Relaxed structures from a DFT study of interstitial H at the In core of the Lomer edge dislocation in InP (F-43m)

They can include metastable forms and reference structures, such as a clean host or a free molecule. Learned potentials proposed many of the starting structures, and made any amorphous part.

The defect in the dipole's cell (HIn280P280, charge -1), relaxed in r2SCAN:
561
Lattice="20.6708 -20.9767 -2.0937 20.6722 20.9767 2.0832 0 0 16.707" pbc="T T T"
In 20.686 -18.767 -0.005
P 22.847 -17.261 -0.006
P 18.729 -17.197 -0.004
In 21.263 -12.765 -0.002
In 25.395 -12.802 -0.003
In 17.206 -12.645 -0.004
In 13.133 -12.449 -0.003
P 27.558 -11.366 -0.01
P 23.349 -11.26 -0.005
P 19.28 -11.198 -0.005
P 11.026 -11.093 -0.002
P 15.231 -11.094 -0.003
In 8.952 -6.921 -0.001
In 13.097 -6.915 -0.003
In 17.193 -6.828 -0.005
In 21.213 -6.744 -0.006
In 25.373 -6.742 -0.007
In 29.595 -6.669 -0.008
In 33.791 -6.669 -0.006
P 11.022 -5.537 0
P 6.929 -5.442 0.003
P 15.113 -5.429 -0.005
P 19.136 -5.233 -0.004
P 23.249 -5.232 -0.006
P 27.427 -5.185 -0.006
P 35.958 -5.186 -0.008
P 31.692 -5.082 -0.008
In 9.65 -1.246 -0.02
In 12.399 -1.206 -0.018
In 5.602 -0.943 0.041
In 16.365 -0.862 0.004
In 1.51 -0.79 0.005
In 20.509 -0.776 -0.003
In 24.709 -0.742 -0.004
In 28.963 -0.657 -0.007
In 34.419 -0.659 -0.007
In 38.667 -0.745 -0.009
P 7.82 0.501 0.106
P 20.225 -20.211 2.083
In 23.119 -15.785 2.083
In 19.006 -15.736 2.084
P 25.277 -14.318 2.081
P 21.114 -14.243 2.083
P 17.116 -14.079 2.083
In 19.297 -9.751 2.084
In 23.372 -9.758 2.084
In 27.556 -9.811 2.081
In 11.026 -9.691 2.086
In 15.22 -9.691 2.085
P 8.926 -8.323 2.088
P 13.124 -8.319 2.086
P 25.461 -8.264 2.081
P 17.272 -8.25 2.084
P 21.318 -8.222 2.083
P 29.621 -8.227 2.081
In 11.025 -4.123 2.085
In 7.067 -4.027 2.089
In 14.981 -4.007 2.08
In 18.916 -3.772 2.086
In 23.033 -3.746 2.083
In 27.278 -3.667 2.083
In 36.103 -3.668 2.08
In 31.691 -3.523 2.081
P 9.069 -2.575 2.085
P 12.97 -2.564 2.073
P 5.218 -2.332 2.135
P 16.806 -2.29 2.091
P 20.897 -2.228 2.086
P 25.058 -2.213 2.085
P 38.324 -2.213 2.081
P 29.367 -2.116 2.081
P 34.015 -2.117 2.082
In 8.485 2.038 2.11
In 13.579 2.002 2.086
In 4.181 2.169 2.092
In 17.861 2.175 2.084
In 22.031 2.21 2.084
In 26.102 2.252 2.082
In 37.29 2.252 2.079
In 33.471 2.749 2.078
In 29.919 2.752 2.084
P 11.033 3.192 2.085
P 6.434 3.605 2.098
P 15.612 3.609 2.087
P 19.875 3.716 2.086
P 23.991 3.777 2.083
P 27.814 4.072 2.083
P 35.576 4.07 2.078
P 31.696 4.468 2.08
In 8.95 8 2.088
In 13.13 8.034 2.108
In 17.337 8.177 2.094
In 21.462 8.208 2.086
In 25.517 8.33 2.085
In 29.591 8.527 2.082
P 11.028 9.591 2.087
P 15.186 9.633 2.095
P 19.38 9.719 2.088
P 23.443 9.777 2.086
P 27.492 9.881 2.083
In 25.52 14.137 2.085
In 17.342 14.236 2.087
In 21.495 14.223 2.086
P 19.465 15.742 2.087
P 23.573 15.729 2.088
In 20.697 -18.765 4.171
P 22.857 -17.262 4.17
P 18.736 -17.198 4.172
In 21.265 -12.768 4.171
In 25.396 -12.807 4.169
In 17.207 -12.646 4.171
In 13.134 -12.451 4.173
P 27.555 -11.365 4.168
P 23.351 -11.263 4.17
P 19.281 -11.2 4.171
P 11.026 -11.095 4.174
P 15.231 -11.095 4.173
In 8.957 -6.918 4.176
In 13.097 -6.912 4.173
In 17.19 -6.826 4.17
In 21.212 -6.743 4.172
In 25.373 -6.742 4.17
In 29.594 -6.668 4.169
In 33.791 -6.666 4.17
P 11.025 -5.529 4.173
P 6.937 -5.439 4.179
P 15.112 -5.426 4.169
P 19.135 -5.233 4.174
P 23.249 -5.232 4.171
P 27.426 -5.185 4.171
P 35.96 -5.184 4.169
P 31.692 -5.081 4.169
In 9.661 -1.224 4.174
In 12.4 -1.224 4.172
In 16.337 -0.851 4.174
In 1.554 -0.773 4.178
In 5.718 -0.849 4.184
In 20.492 -0.771 4.172
In 24.7 -0.739 4.172
In 28.96 -0.655 4.169
In 34.428 -0.656 4.169
In 38.688 -0.738 4.167
P 7.937 0.612 4.176
P 14.123 0.611 4.176
P 3.747 0.729 4.181
P 18.304 0.733 4.173
P 22.496 0.766 4.173
P 26.698 0.838 4.171
P 36.692 0.839 4.168
P 30.578 1.373 4.171
P 32.81 1.371 4.166
In 11.028 4.798 4.181
In 6.652 5.108 4.186
In 15.402 5.103 4.176
In 19.603 5.19 4.174
In 23.715 5.239 4.171
In 27.703 5.503 4.172
In 35.691 5.502 4.166
In 31.698 5.819 4.169
P 8.924 6.429 4.174
P 13.132 6.433 4.172
P 17.446 6.658 4.174
P 21.609 6.732 4.172
P 25.605 6.897 4.172
P 29.595 7.135 4.169
P 33.8 7.135 4.168
In 11.023 11.159 4.176
In 15.17 11.177 4.183
In 19.348 11.217 4.177
In 23.421 11.22 4.175
In 27.503 11.281 4.172
P 17.264 12.719 4.178
P 25.447 12.72 4.174
P 13.096 12.751 4.176
P 21.4 12.75 4.177
In 19.675 17.228 4.175
In 23.776 17.177 4.185
P 21.812 18.742 4.18
P 20.225 -20.211 6.258
In 23.119 -15.785 6.256
In 19.006 -15.736 6.259
P 25.277 -14.318 6.257
P 21.114 -14.243 6.259
P 17.116 -14.079 6.259
In 19.296 -9.75 6.258
In 23.372 -9.758 6.257
In 27.556 -9.812 6.256
In 11.029 -9.692 6.262
In 15.219 -9.69 6.26
P 8.929 -8.324 6.263
P 13.124 -8.317 6.261
P 25.461 -8.265 6.258
P 17.271 -8.247 6.26
P 21.318 -8.223 6.258
P 29.622 -8.228 6.256
In 11.025 -4.123 6.263
In 7.067 -4.018 6.264
In 14.986 -4.014 6.261
In 18.911 -3.768 6.26
In 23.029 -3.744 6.259
In 27.277 -3.666 6.259
In 36.11 -3.665 6.256
In 31.693 -3.522 6.257
P 9.072 -2.572 6.263
P 12.976 -2.574 6.262
P 5.253 -2.288 6.264
P 16.799 -2.284 6.261
P 20.892 -2.224 6.26
P 25.054 -2.211 6.26
P 38.335 -2.211 6.255
P 29.366 -2.115 6.257
P 34.02 -2.115 6.257
In 8.513 2.009 6.263
In 13.555 2.006 6.262
In 4.207 2.182 6.265
In 17.846 2.179 6.26
In 22.024 2.211 6.26
In 26.099 2.253 6.259
In 37.295 2.253 6.255
In 33.472 2.749 6.254
In 29.919 2.752 6.26
P 11.031 3.195 6.262
P 6.46 3.602 6.264
P 15.597 3.607 6.261
P 19.866 3.715 6.261
P 23.987 3.777 6.259
P 27.813 4.071 6.26
P 35.578 4.069 6.254
P 31.697 4.468 6.257
In 8.948 8.002 6.263
In 13.105 8.001 6.262
In 17.323 8.167 6.262
In 21.455 8.205 6.26
In 25.514 8.329 6.26
In 29.591 8.525 6.258
P 11.026 9.589 6.262
P 15.166 9.614 6.263
P 19.369 9.71 6.26
P 23.438 9.772 6.261
P 27.491 9.877 6.259
In 25.529 14.141 6.261
In 17.346 14.241 6.263
In 21.5 14.225 6.266
P 19.471 15.746 6.264
P 23.579 15.728 6.273
In 20.686 -18.767 8.346
P 22.847 -17.261 8.345
P 18.729 -17.197 8.348
In 21.262 -12.764 8.344
In 25.395 -12.802 8.341
In 17.206 -12.645 8.346
In 13.134 -12.45 8.349
P 27.558 -11.367 8.346
P 23.349 -11.261 8.346
P 19.279 -11.197 8.346
P 15.231 -11.094 8.348
In 21.213 -6.745 8.347
In 25.373 -6.742 8.346
In 29.595 -6.669 8.344
In 33.792 -6.668 8.344
P 6.936 -5.44 8.348
P 19.135 -5.234 8.346
P 23.248 -5.232 8.346
P 27.427 -5.185 8.346
P 35.961 -5.185 8.342
P 31.693 -5.082 8.345
In 16.337 -0.851 8.348
In 5.718 -0.849 8.344
In 20.492 -0.771 8.348
In 24.7 -0.739 8.348
In 28.96 -0.654 8.345
In 34.428 -0.656 8.345
In 38.688 -0.738 8.342
P 14.122 0.611 8.348
P 3.747 0.729 8.349
P 18.304 0.733 8.347
P 22.496 0.766 8.348
P 26.698 0.838 8.346
P 36.693 0.839 8.343
P 30.578 1.373 8.348
P 32.81 1.371 8.343
In 11.029 4.798 8.343
In 6.652 5.108 8.341
In 15.402 5.103 8.346
In 19.603 5.189 8.349
In 23.716 5.238 8.348
In 27.703 5.503 8.348
In 35.691 5.502 8.342
In 31.698 5.819 8.345
P 17.446 6.658 8.349
P 21.609 6.731 8.348
P 25.605 6.897 8.348
P 29.595 7.135 8.346
P 33.8 7.136 8.345
In 11.024 11.159 8.349
In 15.17 11.177 8.342
In 19.346 11.213 8.345
In 23.424 11.22 8.347
In 27.505 11.281 8.346
P 17.264 12.717 8.346
P 21.399 12.744 8.347
P 25.45 12.719 8.347
P 13.096 12.75 8.35
In 19.688 17.234 8.35
In 23.809 17.207 8.348
P 21.829 18.751 8.349
P 11.027 -11.093 8.35
In 8.957 -6.919 8.35
In 13.097 -6.913 8.35
In 17.191 -6.828 8.35
P 11.025 -5.53 8.352
P 15.112 -5.427 8.353
In 9.661 -1.225 8.352
In 12.4 -1.224 8.352
In 1.554 -0.773 8.352
P 7.937 0.612 8.35
P 8.925 6.429 8.351
P 13.132 6.433 8.351
P 20.194 -20.215 10.43
In 23.111 -15.779 10.425
In 19.002 -15.735 10.435
P 25.274 -14.311 10.431
P 21.108 -14.237 10.433
P 17.113 -14.076 10.435
In 19.298 -9.752 10.435
In 23.373 -9.759 10.435
In 27.557 -9.811 10.433
In 11.027 -9.692 10.439
In 15.22 -9.692 10.437
P 8.926 -8.323 10.438
P 13.124 -8.319 10.438
P 17.273 -8.25 10.437
P 25.462 -8.265 10.435
P 21.319 -8.223 10.436
P 29.623 -8.228 10.433
In 11.024 -4.124 10.44
In 7.066 -4.027 10.438
In 14.981 -4.008 10.442
In 18.916 -3.773 10.434
In 23.033 -3.746 10.434
In 27.279 -3.668 10.434
In 36.103 -3.669 10.431
In 31.692 -3.524 10.433
P 9.069 -2.575 10.441
P 5.217 -2.332 10.393
P 16.806 -2.29 10.43
P 20.897 -2.228 10.433
P 25.058 -2.213 10.435
P 38.324 -2.214 10.428
P 29.367 -2.116 10.433
P 34.016 -2.117 10.432
In 8.485 2.038 10.416
In 13.579 2.002 10.437
In 4.182 2.168 10.437
In 17.861 2.175 10.436
In 22.031 2.21 10.437
In 26.102 2.252 10.436
In 37.29 2.252 10.432
In 33.471 2.749 10.431
In 29.919 2.752 10.436
P 11.033 3.192 10.44
P 6.434 3.605 10.43
P 15.612 3.609 10.435
P 19.875 3.716 10.437
P 23.991 3.777 10.436
P 27.814 4.072 10.436
P 35.576 4.07 10.431
P 31.696 4.468 10.434
In 8.95 8 10.437
In 13.13 8.034 10.416
In 17.337 8.175 10.43
In 21.462 8.207 10.434
In 25.518 8.329 10.436
In 29.592 8.526 10.434
P 11.028 9.59 10.438
P 15.186 9.632 10.43
P 19.379 9.717 10.434
P 23.443 9.775 10.435
P 27.493 9.879 10.434
In 25.528 14.14 10.434
In 17.345 14.237 10.435
In 21.499 14.223 10.431
P 19.469 15.743 10.434
P 23.578 15.727 10.422
P 12.97 -2.565 10.451
P 7.82 0.501 12.42
In 11.111 4.883 12.429
In 20.629 -18.776 12.524
P 18.695 -17.189 12.525
P 22.752 -17.231 12.523
In 21.265 -12.767 12.524
In 25.4 -12.803 12.522
In 17.206 -12.645 12.524
In 13.134 -12.449 12.527
P 27.562 -11.368 12.522
P 23.352 -11.263 12.524
P 19.282 -11.199 12.524
P 11.026 -11.093 12.528
P 15.232 -11.094 12.526
In 8.952 -6.921 12.527
In 13.097 -6.916 12.527
In 17.193 -6.829 12.526
In 21.213 -6.744 12.524
In 25.374 -6.742 12.523
In 29.595 -6.669 12.522
In 33.791 -6.668 12.522
P 11.022 -5.537 12.525
P 6.929 -5.443 12.525
P 15.113 -5.429 12.527
P 19.136 -5.233 12.525
P 23.249 -5.232 12.523
P 27.427 -5.185 12.523
P 35.959 -5.186 12.52
P 31.692 -5.082 12.522
In 9.651 -1.246 12.545
In 12.399 -1.206 12.542
In 5.602 -0.944 12.486
In 16.365 -0.863 12.519
In 1.51 -0.79 12.525
In 20.509 -0.776 12.522
In 24.709 -0.742 12.524
In 28.963 -0.657 12.522
In 34.42 -0.659 12.521
In 38.667 -0.745 12.517
P 14.161 0.595 12.515
P 3.695 0.71 12.517
P 18.329 0.726 12.52
P 22.51 0.763 12.523
P 26.705 0.836 12.522
P 36.678 0.837 12.518
P 30.576 1.374 12.524
P 32.807 1.371 12.519
In 6.646 5.112 12.489
In 15.448 5.115 12.509
In 19.624 5.192 12.524
In 23.725 5.239 12.524
In 27.707 5.504 12.525
In 35.689 5.503 12.519
In 31.699 5.82 12.522
P 8.936 6.417 12.533
P 13.192 6.483 12.505
P 17.476 6.676 12.521
P 21.623 6.738 12.523
P 25.611 6.9 12.525
P 29.597 7.137 12.523
P 33.8 7.138 12.521
In 11.027 11.16 12.525
In 15.172 11.175 12.525
In 19.349 11.215 12.524
In 23.422 11.219 12.524
In 27.503 11.281 12.522
P 17.265 12.717 12.525
P 21.401 12.749 12.522
P 25.448 12.719 12.521
P 13.099 12.75 12.527
In 19.674 17.226 12.523
In 23.776 17.176 12.51
P 21.812 18.741 12.517
P 20.194 -20.215 14.618
In 23.111 -15.78 14.621
In 19.001 -15.735 14.615
P 25.274 -14.311 14.614
P 21.108 -14.237 14.616
P 17.113 -14.076 14.614
In 19.298 -9.752 14.613
In 23.373 -9.759 14.613
In 27.557 -9.811 14.61
In 11.026 -9.691 14.616
In 15.22 -9.692 14.615
P 8.925 -8.323 14.617
P 13.124 -8.32 14.615
P 17.273 -8.25 14.614
P 25.462 -8.265 14.611
P 21.319 -8.223 14.613
P 29.623 -8.228 14.61
In 11.022 -4.138 14.616
In 7.044 -4.037 14.617
In 14.987 -4.011 14.615
In 18.917 -3.772 14.614
In 23.034 -3.746 14.612
In 27.279 -3.668 14.612
In 36.1 -3.67 14.609
In 31.691 -3.525 14.611
P 9.056 -2.599 14.616
P 12.966 -2.579 14.616
P 5.212 -2.323 14.617
P 16.807 -2.288 14.615
P 20.898 -2.228 14.613
P 25.059 -2.213 14.613
P 38.319 -2.215 14.608
P 29.367 -2.116 14.61
P 34.013 -2.118 14.611
In 7.642 1.642 14.616
In 13.843 2.013 14.615
In 4.015 2.155 14.618
In 17.949 2.174 14.614
In 22.065 2.206 14.614
In 37.268 2.249 14.609
In 26.115 2.25 14.613
H 10.577 2.479 14.614
In 33.464 2.749 14.608
In 29.92 2.751 14.614
P 11.589 3.481 14.616
P 6.229 3.681 14.617
P 15.769 3.661 14.615
P 19.934 3.73 14.615
P 24.013 3.781 14.613
P 27.82 4.074 14.614
P 35.565 4.074 14.608
P 31.693 4.47 14.611
In 8.957 8.003 14.616
In 13.125 8.028 14.616
In 17.338 8.173 14.616
In 21.463 8.207 14.614
In 25.517 8.33 14.614
In 29.591 8.527 14.612
P 11.031 9.592 14.616
P 15.184 9.627 14.616
P 19.38 9.717 14.614
P 23.443 9.777 14.614
P 27.492 9.881 14.612
In 25.52 14.137 14.61
In 17.343 14.235 14.614
In 21.496 14.222 14.612
P 19.465 15.742 14.613
P 23.573 15.728 14.608
P 14.161 0.595 16.715
P 3.695 0.71 16.72
P 18.329 0.727 16.707
P 22.51 0.763 16.705
P 26.705 0.836 16.702
P 36.677 0.838 16.7
P 30.576 1.373 16.702
P 32.808 1.371 16.697
In 6.645 5.112 16.745
In 15.448 5.116 16.72
In 19.624 5.192 16.707
In 23.725 5.239 16.702
In 27.707 5.504 16.703
In 35.689 5.503 16.697
In 31.698 5.821 16.7
P 8.936 6.417 16.699
P 13.192 6.483 16.725
P 17.477 6.677 16.711
P 21.623 6.739 16.704
P 25.611 6.9 16.703
P 29.597 7.138 16.701
P 33.8 7.138 16.699
In 11.027 11.16 16.707
In 15.171 11.175 16.707
In 19.348 11.215 16.704
In 23.421 11.22 16.703
In 27.501 11.281 16.701
P 17.264 12.717 16.704
P 21.4 12.749 16.703
P 25.447 12.721 16.701
P 13.098 12.751 16.705
In 19.669 17.224 16.703
In 23.773 17.179 16.701
P 21.805 18.739 16.702
In 11.111 4.882 16.802
